Calculations on kappa-Co₃AlC with DFT (PBEsol) (remark: doubtful) yield an electronic DOS in a window of about ±0.2 eV centered on the Fermi energy of 0.491 states/eV per atom.

With DFT-LDA, we obtain for rock-salt InN (space group Fm-3m) a Hill shear modulus of 109.6 GPa, an aggregate Young's modulus Y (VRH) of 275.4 GPa, a C11 of 305.5 GPa, a C12 of 130.3 GPa, a C44 of 127.3 GPa and a VRH Poisson's ratio of 0.257.

With DFT-LDA, we obtain for rock-salt CdTe (space group Fm-3m) (-1.5% uniaxial strain along [110]) an electronic DOS in a window of about ±0.2 eV centered on the Fermi energy of 0.469 states/eV per atom and an average v_F of 5.714 10⁵ m/s.

Calculations on In₂S₃ (space group Cc, No. 9) with r²SCAN+rVV10 yield a m_h* (harmonic average over directions) of 0.668 mₑ.

With DFT (PBEsol), we obtain for B₃As₂Sb (space group P3m1, No. 156) (-1.6% uniaxial deformation along [0001]) a length of lattice vector a of 3.499 angstrom, a c of 8.427 angstrom, a theoretical density of 5.652 g/cm^3, a mean NN distance of 2.076 angstrom, a minimum first-shell distance around As of 2.030 angstrom and a maximum distance from As to its first-shell neighbors of 2.120 angstrom.

Calculations on TaW2ReSe8 (space group Pmm2) with DFT-LDA (remark: doubtful: it includes the strain energy of another functional's geometry) yield a heat of formation of -0.55 eV atom⁻¹.

With WC, we obtain for NdGa₃ (space group Pm-3m, No. 221) (under biaxial strain of -1.6% in the (001) plane) a magnetic moment per atom of 0.00 Bohr magnetons per atom.

Calculations on TaWS₄ (space group P-6m2, No. 187) with r2SCAN meta-GGA yield an electronic DOS in a window of about ±0.2 eV centered on the Fermi energy of 0.398 states/eV per atom.